DFT results

| compound | symmetry | system | theory | remark | result |
|---|---|---|---|---|---|
| Hf-Au-Cu-Zn compound Hf3AuCu2Zn3 | P31m | neutral Zn vacancy defect (VZn), 27-atom cell | HSE06 | - | density of states within about 0.4 eV of the Fermi energy 0.534 states/eV per atom |
| Nb-Co compound NbCo | P63/mmc | - | MS1 | - | density of states within about 0.4 eV of the Fermi energy 1.092 states/eV per atom |
| Si11C3 | Cm | Sn incorporated on the Si sublattice (SnSi) (site 7 of 11), 1 in 33 | HSE06 | - | density of states within about 0.4 eV of the Fermi energy 0.096 states/eV per atom |
| HfZr3N4 | C2/m | C substituting for N (next to 1 Hf and 5 Zr), 6.25% C | MGGAC | - | density of states within about 0.4 eV of the Fermi energy 0.316 states/eV per atom |
| yttrium platinum silicide (Y2PtSi3) | P6/mmm | Hf incorporated on the Y sublattice (HfY) (next to 12 Si), 1 in 8 | SCAN | - | density of states within about 0.4 eV of the Fermi energy 0.282 states/eV per atom |
| tantalum iron phosphide (TaFeP) | Pnma | - | optB86b-vdW | - | density of states within about 0.4 eV of the Fermi energy 0.429 states/eV per atom |
| Zr5Si3N | P63/mcm | Mo incorporated on the Zr sublattice (MoZr) (8-fold site), 1 in 20 | r2SCAN+D3(BJ) | - | density of states within about 0.4 eV of the Fermi energy 0.363 states/eV per atom |
| calcium nickel germanide (CaNiGe) | P4/nmm | - | vdW-DF2 | - | density of states within about 0.4 eV of the Fermi energy 0.834 states/eV per atom |
| Zr8Al4CN3 | P-3m1 | F incorporated on the N sublattice (FN) (site 2 of 2), 1 in 9 | SG4 | - | density of states within about 0.4 eV of the Fermi energy 0.430 states/eV per atom |
| titanium zinc nitride (Ti4ZnN2) | Cmcm | neutral Ti vacancy defect (VTi) (3-fold site), 42-atom cell | r²SCAN | - | density of states within about 0.4 eV of the Fermi energy 0.476 states/eV per atom |
| calcite-type TiBO3 | R-3c | Mn incorporated on the Ti sublattice (MnTi), 1 in 8 | HSE06 | - | density of states within about 0.4 eV of the Fermi energy 0.003 states/eV per atom; net spin magnetization integrated over the cell 11 Bohr magnetons; maximum spin magnetic moment on a single atom 4.484 Bohr magnetons |
| cobalt silicide (Co3Si) | P63/mmc | As incorporated on the Si sublattice (AsSi), 1 in 6 | r2SCAN+rVV10 | - | density of states within about 0.4 eV of the Fermi energy 1.050 states/eV per atom |
| Ta2CN | Cmc21 | - | rev-vdW-DF2 | - | density of states within about 0.4 eV of the Fermi energy 0.510 states/eV per atom |
| yttrium gallium germanide (Y3Ga2Ge2) | C2/m | - | HSEsol | - | density of states within about 0.4 eV of the Fermi energy 0.408 states/eV per atom |
| Hf4Ti3C2N5 | R3m | P incorporated on the N sublattice (PN) (site 2 of 5), 20% P | HISS | - | density of states within about 0.4 eV of the Fermi energy 0.243 states/eV per atom |
| W-Mo-Sn compound WMoSn | I4/mmm | neutral W vacancy defect (VW), 30-atom cell | r2SCAN+SOC | - | density of states within about 0.4 eV of the Fermi energy 0.452 states/eV per atom |
| SnSi4C | Imm2 | neutral Sn vacancy defect (VSn), 30-atom cell | PBEsol | - | density of states within about 0.4 eV of the Fermi energy 0.219 states/eV per atom |
| CrB-type NiB | - | Se incorporated on the B sublattice (SeB), 1 in 12 | PBEsol | - | density of states within about 0.4 eV of the Fermi energy 0.409 states/eV per atom |
| Ir2ZnGa | Fm-3m | In substituting for Ga, 1 in 8 | HSE06 | - | density of states within about 0.4 eV of the Fermi energy 0.219 states/eV per atom |
| La-Mn compound LaMn12 | I4/mmm | - | TM | doubtful | density of states within about 0.4 eV of the Fermi energy 1.147 states/eV per atom; spin polarization P close to the Fermi level -10.27 %; maximum spin magnetic moment on a single atom 1.793 Bohr magnetons |
| GaAl5 | P-6m2 | Cu substituting for Ga, 1 in 4 | r²SCAN | doubtful | density of states within about 0.4 eV of the Fermi energy 0.334 states/eV per atom |
| Cu2InSe2S | Cc | neutral S on the Se site (SSe) (next to 2 Cu and 2 In), 36-atom cell | r2SCAN+D3(BJ) | - | density of states within about 0.4 eV of the Fermi energy 0.471 states/eV per atom |
| BaIr4Ge6 | I-42m | neutral Ge vacancy (site 1 of 2), 33-atom cell | PBEsol | - | density of states within about 0.4 eV of the Fermi energy 0.273 states/eV per atom |
| β-Nb2C | P-31m | Ti substituting for Nb, 1 in 18 | HSEsol+SOC | - | density of states within about 0.4 eV of the Fermi energy 0.370 states/eV per atom |